First-principles data

amorphous InGaZnO4, In atom (bonded to 6 O; 2.79 Å from the defect) at interstitial H (charge +1; as a hydroxyl; nearest metals Ga at 2.3 Å, Zn at 2.4 Å, Zn at 2.6 Å, In at 2.8 Å and In at 2.8 Å) by r2SCAN (remark: such values missed their lab check, which had only other elements; a learned potential made the glass; includes a lasting rearrangement of the glass; the sign means little, as η is near 1) → quadrupole coupling C_Q of ¹¹⁵In 143 MHz, field-gradient asymmetry η 0.92